Cu3Au-type VPt₃ (pressurized to 3 GPa) was studied in DFT (PBEsol) (remark: doubtful), where its mean Fermi velocity equals 2.530 10⁵ m/s.

MgSe₂ in P3̄m1 was studied in rev-vdW-DF2, where its mean Fermi velocity equals 3.924 10⁵ m/s and its energy relative to the Pa-3 structure equals 401.2 meV/atom.

Within DFT (LDA), AlAs in Cmcm (remark: doubtful) is found to have a mean Fermi velocity of 5.763 10⁵ m/s.

Within DFT (LDA), HfZr2In in P4/mmm (remark: doubtful) is found to have a mean Fermi velocity of 3.355 10⁵ m/s.

Within DFT (LDA), NbAu2 in P6/mmm (-1.5% biaxial strain in the (11-20) plane) (remark: doubtful) is found to have a mean Fermi velocity of 5.696 10⁵ m/s.

ZrAl₂N in Cmmm was studied in DFT (r2SCAN) (remark: doubtful), where its mean Fermi velocity equals 5.086 10⁵ m/s.

CaZn₂Ga in R3̄m was studied in hybrid DFT (HSE06) (remark: doubtful), where its mean Fermi velocity equals 7.968 10⁵ m/s.

Pd₂CuIn in P4/mmm (biaxially strained by +1% in the (110) plane) was studied in hybrid DFT (HSE06) (remark: doubtful), where its mean Fermi velocity equals 6.887 10⁵ m/s.

IrSe₂ in R3̄m was studied in HSE06+D3(BJ), where its mean Fermi velocity equals 4.177 10⁵ m/s.

Within DFT (r2SCAN), MoP₂ in P6/mmm (remark: doubtful) is found to have a mean Fermi velocity of 5.783 10⁵ m/s.

hcp Cd in P63/mmc (at 4.5 GPa) was studied in DFT (r2SCAN) (remark: doubtful), where its mean Fermi velocity equals 13.03 10⁵ m/s.

Within DFT (PBEsol), MgInSnPb in P4mm (remark: doubtful) is found to have a mean Fermi velocity of 10.36 10⁵ m/s.

ScPo in P6₃/mmc was studied in hybrid DFT (HSE06) (remark: doubtful), where its mean Fermi velocity equals 4.445 10⁵ m/s.

rock salt ZrS was studied in MS0, where its mean Fermi velocity equals 8.103 10⁵ m/s and its energy relative to the P4/nmm structure equals 141.4 meV/atom.

Within DFT (r2SCAN), ZnSbAs in P3m1 (remark: doubtful) is found to have a mean Fermi velocity of 9.338 10⁵ m/s.

Within DFT (r2SCAN), B2 PdCu is found to have a mean Fermi velocity of 3.302 10⁵ m/s.

HfN in F4̄3m was studied in DFT (LDA) (remark: doubtful), where its mean Fermi velocity equals 7.336 10⁵ m/s.

FeCo₃ in Pm3̄m was studied in DFT (PBEsol), where its mean Fermi velocity equals 3.204 10⁵ m/s.

Within PBEsol+SOC, BaAu₂ in P6/mmm (remark: doubtful) is found to have a mean Fermi velocity of 6.790 10⁵ m/s.

Within DFT (PBEsol), Ag2NiSn in P3m1 (remark: doubtful) is found to have a mean Fermi velocity of 5.766 10⁵ m/s.

Within AM05, NiPdHg₂ in P4/mmm (remark: doubtful) is found to have a mean Fermi velocity of 4.706 10⁵ m/s.

Within DFT (PBEsol), NiAs-type ScTe in P63/mmc (-0.8% uniaxial strain along [11-20]) (remark: doubtful) is found to have a mean Fermi velocity of 3.137 10⁵ m/s.

NbNi2Al in P4/mmm was studied in AM05 (remark: doubtful), where its mean Fermi velocity equals 4.400 10⁵ m/s.

Within mTASK, Ba₂IrAu in R3m (biaxially strained by +1.2% in the (0001) plane) is found to have a mean Fermi velocity of 2.371 10⁵ m/s.

Sn in Pm-3m was studied in rSCAN (remark: doubtful), where its mean Fermi velocity equals 13.51 10⁵ m/s.

Within DFT (r2SCAN), AuInSn in R3m (remark: doubtful) is found to have a mean Fermi velocity of 10.91 10⁵ m/s.

Au₂InBi in P4/mmm (under uniaxial strain of -2.25% in the [100] direction) was studied in LAK (remark: doubtful), where its mean Fermi velocity equals 9.762 10⁵ m/s.

Within OFR2, V₂WFe in Fm3̄m (remark: doubtful) is found to have a mean Fermi velocity of 2.611 10⁵ m/s.

Fe₃Ir in P4/mmm (+3.6% equibiaxial strain in (001), other strain components zero) was studied in DFT (LDA) (remark: doubtful), where its mean Fermi velocity equals 3.108 10⁵ m/s.

ZrTe in P-6m2 (+1.5% uniaxial strain along [1-100]) was studied in v2-sregTM, where its mean Fermi velocity equals 2.536 10⁵ m/s.

Within DFT (LDA), AsAlNSb in P3m1 (remark: doubtful) is found to have a mean Fermi velocity of 5.494 10⁵ m/s.

Within DFT (LDA), PbSiC2 in Pmm2 (on the lattice of SnSiC2) (remark: doubtful) is found to have a mean Fermi velocity of 6.918 10⁵ m/s.